Calculated properties

At the r2SCAN meta-GGA level, Cr1 Se6 V3 in R3 shows a ⟨q$_{Bader}$⟩(Cr) of 1.23 e, a ⟨q$_{Bader}$⟩(V) of 1.37 e and a ⟨q$_{Bader}$⟩(Se) of -0.89 e.

At the r²SCAN+rVV10 level, C$_{11}$H$_{9}$NO$_{4}$ in P$\bar{1}$ shows a ⟨q$_{Bader}$⟩(C) of 0.37 e, a ⟨q$_{Bader}$⟩(H) of 0.25 e, a ⟨q$_{Bader}$⟩(O) of -1.25 e and a ⟨q$_{Bader}$⟩(N) of -1.36 e.

At the r2SCAN meta-GGA level, Cl1 Ho1 O4 W1 in C2/m shows a ⟨q$_{Bader}$⟩(Ho) of 2.28 e, a ⟨q$_{Bader}$⟩(W) of 3.00 e, a ⟨q$_{Bader}$⟩(O) of -1.13 e and a ⟨q$_{Bader}$⟩(Cl) of -0.74 e.

According to r2SCAN meta-GGA, Nb1 Pd6 Sb1 in P4/mmm has a ⟨q$_{Bader}$⟩(Nb) of 1.53 e, a ⟨q$_{Bader}$⟩(Pd) of -0.33 e and a ⟨q$_{Bader}$⟩(Sb) of 0.42 e.

At the r2SCAN meta-GGA level, Ca2 Ga1 Ni4 P3 in P$\bar{4}$m2 shows a ⟨q$_{Bader}$⟩(Ca) of 1.38 e, a ⟨q$_{Bader}$⟩(Ni) of -0.15 e, a ⟨q$_{Bader}$⟩(Ga) of 0.26 e and a ⟨q$_{Bader}$⟩(P) of -0.81 e.

At the r2SCAN meta-GGA level, hexagonal TmH$_{3}$ in P$\bar{3}$c1 shows a ⟨q$_{Bader}$⟩(Tm) of 1.91 e and a ⟨q$_{Bader}$⟩(H) of -0.64 e.

According to r2SCAN meta-GGA, As3 La2 Pd4 Zn1 in P$\bar{4}$m2 has a ⟨q$_{Bader}$⟩(La) of 1.63 e, a ⟨q$_{Bader}$⟩(Pd) of -0.52 e, a ⟨q$_{Bader}$⟩(Zn) of 0.26 e and a ⟨q$_{Bader}$⟩(As) of -0.48 e.

At the r2SCAN meta-GGA level, C14 Laves phase UNi$_{2}$ shows a ⟨q$_{Bader}$⟩(U) of 0.96 e and a ⟨q$_{Bader}$⟩(Ni) of -0.48 e.

According to r2SCAN meta-GGA, Co7 Pd1 in Fm$\bar{3}$m has a ⟨q$_{Bader}$⟩(Co) of 0.09 e and a ⟨q$_{Bader}$⟩(Pd) of -0.62 e.

According to r2SCAN meta-GGA, Pt5In in C2/m has a ⟨q$_{Bader}$⟩(Pt) of -0.23 e and a ⟨q$_{Bader}$⟩(In) of 1.14 e.

At the r2SCAN meta-GGA level, Mn1 S4 Zn3 in P$\bar{4}$3m shows a ⟨q$_{Bader}$⟩(Zn) of 0.97 e, a ⟨q$_{Bader}$⟩(Mn) of 1.23 e and a ⟨q$_{Bader}$⟩(S) of -1.03 e.

At the r2SCAN meta-GGA level, La1 Ru1 Ta1 in P4/nmm shows a ⟨q$_{Bader}$⟩(La) of 1.12 e, a ⟨q$_{Bader}$⟩(Ta) of 0.86 e and a ⟨q$_{Bader}$⟩(Ru) of -1.98 e.

At the r²SCAN+rVV10 level, C$_{4}$H$_{12}$N$_{2}$NiO$_{6}$S$_{2}$ in P2$_{1}$/c shows a ⟨q$_{Bader}$⟩(N) of -1.11 e, a ⟨q$_{Bader}$⟩(H) of 0.19 e, a ⟨q$_{Bader}$⟩(Ni) of 1.34 e, a ⟨q$_{Bader}$⟩(C) of 0.09 e, a ⟨q$_{Bader}$⟩(O) of -1.41 e and a ⟨q$_{Bader}$⟩(S) of 3.32 e.

According to r²SCAN+U, MnSeO4 in Pmn21 has a ⟨q$_{Bader}$⟩(Mn) of 1.63 e, a ⟨q$_{Bader}$⟩(Se) of 2.98 e and a ⟨q$_{Bader}$⟩(O) of -1.15 e.

At the r2SCAN meta-GGA level, Bi1 Hf2 P1 in P6$_{3}$/mmc shows a ⟨q$_{Bader}$⟩(Hf) of 1.59 e, a ⟨q$_{Bader}$⟩(Bi) of -1.18 e and a ⟨q$_{Bader}$⟩(P) of -2.01 e.

At the r2SCAN meta-GGA level, Cs3 K2 O6 Tc1 in C2/m shows a ⟨q$_{Bader}$⟩(Cs) of 0.83 e, a ⟨q$_{Bader}$⟩(K) of 0.84 e, a ⟨q$_{Bader}$⟩(Tc) of 2.70 e and a ⟨q$_{Bader}$⟩(O) of -1.14 e.

At the r2SCAN meta-GGA level, Co6 Zn5 Zr1 in Cmmm shows a ⟨q$_{Bader}$⟩(Zr) of 1.41 e, a ⟨q$_{Bader}$⟩(Co) of -0.27 e and a ⟨q$_{Bader}$⟩(Zn) of 0.04 e.

At the r2SCAN meta-GGA level, Ru1 Ti3 Zr2 in R$\bar{3}$m shows a ⟨q$_{Bader}$⟩(Zr) of 0.62 e, a ⟨q$_{Bader}$⟩(Ti) of 0.46 e and a ⟨q$_{Bader}$⟩(Ru) of -2.63 e.

According to r²SCAN+U, O3 Ra1 U1 in Imma has a ⟨q$_{Bader}$⟩(Ra) of 1.60 e, a ⟨q$_{Bader}$⟩(U) of 2.52 e and a ⟨q$_{Bader}$⟩(O) of -1.37 e.

According to r2SCAN meta-GGA, Au1 Cu1 In1 Rh1 in Pmmm has a ⟨q$_{Bader}$⟩(Rh) of -0.39 e, a ⟨q$_{Bader}$⟩(Cu) of 0.19 e, a ⟨q$_{Bader}$⟩(Au) of -0.59 e and a ⟨q$_{Bader}$⟩(In) of 0.79 e.

According to r²SCAN+rVV10, C5H4N4S in Ibam has a ⟨q$_{Bader}$⟩(C) of 0.58 e, a ⟨q$_{Bader}$⟩(H) of 0.34 e, a ⟨q$_{Bader}$⟩(N) of -1.08 e and a ⟨q$_{Bader}$⟩(S) of 0.06 e.

At the r²SCAN+rVV10 level, NaCdPSe4 in I-4 shows a ⟨q$_{Bader}$⟩(Na) of 0.85 e, a ⟨q$_{Bader}$⟩(Cd) of 0.81 e, a ⟨q$_{Bader}$⟩(P) of 0.57 e and a ⟨q$_{Bader}$⟩(Se) of -0.56 e.

According to r²SCAN+rVV10, C$_{12}$H$_{18}$Cd$_{3}$N$_{12}$O$_{2}$S$_{4}$ in P$\bar{1}$ has a ⟨q$_{Bader}$⟩(Cd) of 1.22 e, a ⟨q$_{Bader}$⟩(C) of 0.72 e, a ⟨q$_{Bader}$⟩(O) of -1.24 e, a ⟨q$_{Bader}$⟩(N) of -0.98 e, a ⟨q$_{Bader}$⟩(H) of 0.15 e and a ⟨q$_{Bader}$⟩(S) of -0.18 e.

At the r2SCAN meta-GGA level, Ag6 Ca12 In1 in Im$\bar{3}$ shows a ⟨q$_{Bader}$⟩(Ca) of 1.20 e, a ⟨q$_{Bader}$⟩(Ag) of -1.86 e and a ⟨q$_{Bader}$⟩(In) of -3.21 e.